We ran PET-OMAD-S (machine-learned potential) on Al5P2As2Bi (space group R3m) (-1.5% biaxial strain in the (0001) plane, other dimensions held) and found that its energy relative to the unstrained structure is 5.298 meV per atom and its average of the two in-plane principal stresses (tension taken as positive) is -2.523 GPa.

We ran DFT (PBEsol) on V8Pd (space group I4/mmm) (at 3 GPa) and found that its cell volume per atom is 12.9 A^3/atom.

When CrTiSi3C5 (space group P3m1) is calculated with HSE06 hybrid DFT, the cell volume per atom is 11.1 A^3/atom.

We ran DFT-LDA on B19′ TiPd (remark: doubtful: it includes the strain energy of another functional's geometry) and found that its enthalpy of formation is -0.60 eV/atom.

We ran rSCAN on hexagonal RhIn (space group P6_3/mmc, No. 194) (on the lattice of PdIn) and found that its calculated bandgap energy is 0.00 eV.

When orthorhombic BFCl2 (space group Cmcm, No. 63) (at 1.5 GPa) is calculated with RS-DDH, the calculated min. direct gap is 9.086 eV.

We ran LDA+SOC on cubic AgTeF6 (space group Fm-3m, No. 225) and found that its calculated bandgap energy is 0.00 eV.

We ran DFT (PBEsol) on tetragonal Mo2AlSb3 (space group P-4m2, No. 115) (remark: doubtful: the cell is unstable against strain in DFT) and found that its elastic stiffness constant C11 is 120.8 GPa, its elastic stiffness constant C12 is 181.8 GPa, its elastic stiffness constant C13 is 90.08 GPa, its elastic stiffness constant C33 is 236.6 GPa and its elastic stiffness constant C44 is 82.85 GPa.